DFT results

According to r2SCAN+rVV10, ZrO2:(Sc,Ta) in the polar Pca2₁ phase, on 6.25% and 6.25% of cation sites respectively (zero pressure, one Zr28Sc2Ta2O64 SQS) (remark: not checked against measurements) has an orientationally averaged ε∞ of 5.08.
At the DFT (LDA) level, (In, Ta) co-doped monoclinic ZrO2 (P21/c) with 6.25% In and 6.25% Ta on the cation sites (zero pressure, one Zr28In2Ta2O64 SQS) (remark: not checked against measurements) shows an orientationally averaged ε∞ of 5.32.
According to DFT-PBEsol, monoclinic (P21/c) ZrO2 with Ni on 9.38% of the cation sites and compensating vacancies on 4.69% of the O sites (stress-free, one quasi-random Zr29Ni3O61 cell) (remark: not checked against measurements; the gap is narrow, which makes responses unsure) has an orientationally averaged ε∞ of 5.39.
At the DFT-HSE06 level, monoclinic HfO2 of space group P21/c doped with V at a 3.12% cation-site fraction and N at a 1.56% anion-site fraction (zero pressure, one Hf31VO63N SQS) (remark: not checked against measurements) shows an orientationally averaged ε∞ of 4.34.
According to DFT-PBEsol, monoclinic (P21/c) ZrO2 with Nd on 12.5% of the cation sites and compensating vacancies on 3.12% of the O sites (stress-free, one quasi-random Zr28Nd4O62 cell) (remark: not checked against measurements) has an orientationally averaged ε∞ of 5.17.
According to DFT-HSE06, monoclinic ZrO2 of space group P21/c doped with Gd at a 6.25% cation-site fraction and F at a 3.12% anion-site fraction (zero pressure, one Zr30Gd2O62F2 SQS) (remark: not checked against measurements) has an orientationally averaged ε∞ of 4.42.
According to DFT-PBEsol, (La, Ta)-codoped t-ZrO2 (P42/nmc) with dopants on 12.5% and 12.5% of cation sites, respectively (zero pressure, one Zr24La4Ta4O64 SQS) (remark: not checked against measurements; the tetragonal cell is distorted, and is tetragonal only on average) has an orientationally averaged ε∞ of 5.53.
At the r2SCAN+rVV10 level, (Y, Nb) co-doped monoclinic HfO2 (P21/c) with 12.5% Y and 12.5% Nb on the cation sites (zero pressure, one Hf24Y4Nb4O64 SQS) (remark: not checked against measurements) shows an orientationally averaged ε∞ of 4.75.
At the r2SCAN+rVV10 level, (Lu, Nb)-codoped t-HfO2 (P42/nmc) with dopants on 6.25% and 6.25% of cation sites, respectively (zero pressure, one Hf28Lu2Nb2O64 SQS) (remark: not checked against measurements; the tetragonal cell is distorted, and is tetragonal only on average; the cell is held, and may deform if free) shows an orientationally averaged ε∞ of 4.80.
At the r2SCAN+rVV10 level, (Ba, Mo) co-doped monoclinic ZrO2 (P21/c) with 6.25% Ba and 6.25% Mo on the cation sites (zero pressure, one Zr28Ba2Mo2O64 SQS) (remark: not checked against measurements; the monoclinic phase is strongly distorted) shows an orientationally averaged ε∞ of 4.96.
At the DFT-HSE06 level, C-doped polar orthorhombic Hf0.5Zr0.5O2 (Pca2₁) with C on 3.12% of cation sites (zero pressure, one Zr16Hf15CO64 SQS) (remark: not checked against measurements) shows an orientationally averaged ε∞ of 4.48.
At the DFT-r2SCAN level, monoclinic (P21/c) HfO2 with Y on 12.5% of the cation sites and compensating vacancies on 3.12% of the O sites, with the dopants clustered on neighbouring sites (unstrained Hf28Y4O62 supercell) (remark: not checked against measurements) shows an orientationally averaged ε∞ of 4.40.
According to DFT-PBEsol, charge-compensated Ba-doped tetragonal Hf0.5Zr0.5O2 (P42/nmc) with Ba on 3.12% of cation sites and vacancies on 1.56% of O sites (epitaxially strained to the (001) plane of the polar phase at -3% biaxial strain, in its own lowest-energy orientation, single Zr16Hf15BaO63 SQS) (remark: not checked against measurements; the tetragonal cell is distorted, and is tetragonal only on average) has an orientationally averaged ε∞ of 5.31.
According to DFT-PBEsol, (Lu, Nb) co-doped monoclinic HfO2 (P21/c) with 3.12% Lu and 3.12% Nb on the cation sites (zero pressure, one Hf30LuNbO64 SQS) (remark: not checked against measurements) has an orientationally averaged ε∞ of 5.01.
According to DFT-r2SCAN, tetragonal (P42/nmc) HfO2 with Sn on 3.12% of the cation sites (stress-free, one quasi-random Hf31SnO64 cell) (remark: not checked against measurements; the atoms moved further after the cell was relaxed, which leaves some stress) has an orientationally averaged ε∞ of 4.71.
According to DFT (LDA), charge-compensated Al-doped tetragonal HfO2 (P42/nmc) with Al on 12.5% of cation sites and vacancies on 3.12% of O sites (epitaxially strained to the (111) plane of the polar phase at 0% biaxial strain, in its own lowest-energy orientation, single Hf28Al4O62 SQS) (remark: not checked against measurements; the tetragonal cell is distorted, and is tetragonal only on average) has an orientationally averaged ε∞ of 4.86.
At the DFT-HSE06 level, Ga/F co-substituted tetragonal Hf0.5Zr0.5O2 of space group P42/nmc, with Ga on 6.25% of cation sites and F on 3.12% of anion sites (zero pressure, one Hf15Zr15Ga2O62F2 SQS) (remark: not checked against measurements; the tetragonal cell is distorted, and is tetragonal only on average; the cell is held, and may deform if free) shows an orientationally averaged ε∞ of 4.46.
According to DFT-PBEsol, tetragonal (P42/nmc) HfO2 with Y on 3.12% of the cation sites and Ta on 3.12% of the cation sites (stress-free, one quasi-random Hf30YTaO64 cell) (remark: not checked against measurements; the cell is held, and may deform if free) has an orientationally averaged ε∞ of 5.18.
According to DFT-r2SCAN, monoclinic HfO2 of space group P21/c doped with Al at a 12.5% cation-site fraction and F at a 6.25% anion-site fraction (zero pressure, one Hf28Al4O60F4 SQS) (remark: not checked against measurements) has an orientationally averaged ε∞ of 4.28.
At the r2SCAN+rVV10 level, charge-compensated Ca-doped tetragonal Hf0.5Zr0.5O2 (P42/nmc) with Ca on 9.38% of cation sites and vacancies on 4.69% of O sites (zero pressure, one Zr15Hf14Ca3O61 SQS) (remark: not checked against measurements; the tetragonal cell is distorted, and is tetragonal only on average; nearer to cubic than to tetragonal) shows an orientationally averaged ε∞ of 4.74.
At the DFT-HSE06 level, (Ca, Mo)-codoped t-ZrO2 (P42/nmc) with dopants on 3.12% and 3.12% of cation sites, respectively (zero pressure, one Zr30CaMoO64 SQS) (remark: not checked against measurements) shows an orientationally averaged ε∞ of 4.72.
According to r2SCAN+rVV10, tetragonal ZrO2 (P42/nmc) (εxx = εyy = +2% referred to the polar phase's (011) plane, this phase's own lowest-energy orientation) (remark: not checked against measurements) has an orientationally averaged ε∞ of 5.02.
According to r2SCAN+rVV10, (Ba, Mo) co-doped monoclinic HfO2 (P21/c) with 6.25% Ba and 6.25% Mo on the cation sites (zero pressure, one Hf28Ba2Mo2O64 SQS) (remark: not checked against measurements) has an orientationally averaged ε∞ of 4.73.
According to r2SCAN+rVV10, (Ga, V)-codoped t-Hf0.5Zr0.5O2 (P42/nmc) with dopants on 9.38% and 9.38% of cation sites, respectively (zero pressure, one Hf13Zr13Ga3V3O64 SQS) (remark: not checked against measurements; the tetragonal cell is distorted, and is tetragonal only on average) has an orientationally averaged ε∞ of 5.03.